Li3Fe2Si2O8 (P1)
functional: r²SCAN+U
net spin moment: 0.00 μ_B/atom

Na4Ag2S3 (C2)
functional: r2SCAN meta-GGA
net spin moment: 0.00 μ_B/atom

Tl3VSe2S2 (Fmm2)
functional: r²SCAN+rVV10
net spin moment: 0.00 μ_B/atom

NiP (P63/mmc)
functional: GGA-PBE
net spin moment: 0.00 μ_B/atom

Cs2Ba9Se9 (I4/mmm)
functional: r2SCAN meta-GGA
net spin moment: 0.04 μ_B/atom

VW(BO3)2 (R-3)
functional: r²SCAN+U
net spin moment: 0.50 μ_B/atom

Na2PdBr6 (R-3)
functional: r²SCAN+rVV10
net spin moment: 0.00 μ_B/atom

WMoCl4F2 (Cm)
functional: r²SCAN+rVV10
net spin moment: 0.50 μ_B/atom

Li2WO4 (I4/mmm)
functional: HSE06 hybrid DFT
net spin moment: 0.00 μ_B/atom

AgCdPS4 (I-4)
functional: r2SCAN meta-GGA
net spin moment: 0.00 μ_B/atom

Ta2Co (I4/mcm)
functional: r2SCAN meta-GGA
net spin moment: 0.00 μ_B/atom

CsK2CdI5 (I4/mcm)
functional: r²SCAN+rVV10
net spin moment: 0.00 μ_B/atom

CaNiIn3 (Pnma)
functional: r2SCAN meta-GGA
net spin moment: 0.00 μ_B/atom

BiCdO2Br (Amm2)
functional: r²SCAN+rVV10
net spin moment: 0.00 μ_B/atom

Be2As2O7 (Cmmm)
functional: r²SCAN+rVV10
net spin moment: 0.00 μ_B/atom

TbMnC2 (Amm2)
functional: r2SCAN meta-GGA
remark: 4f moments left out
net spin moment: 0.62 μ_B/atom

Rb2ZrBr6 (Fm-3m)
functional: r²SCAN+rVV10
net spin moment: 0.00 μ_B/atom

CsPbBr3 (Cmcm)
functional: HSEsol
net spin moment: 0.00 μ_B/atom

UAu2Al2 (P-3m1)
functional: r2SCAN meta-GGA
net spin moment: 0.00 μ_B/atom

Nd2GeS (I41/amd)
functional: r²SCAN+rVV10
remark: 4f moments left out
net spin moment: 0.00 μ_B/atom

Sr2NiH4 (C2/c)
functional: r2SCAN meta-GGA
net spin moment: 0.00 μ_B/atom

Re3O5Cl8 (C2)
functional: r²SCAN+rVV10
remark: the magnetic order is undecided
net spin moment: 0.08 μ_B/atom

LiZr3I6 (P-1)
functional: r²SCAN+D3
net spin moment: 0.00 μ_B/atom

BaPbBr4 (C2/c)
functional: r²SCAN+rVV10
net spin moment: 0.00 μ_B/atom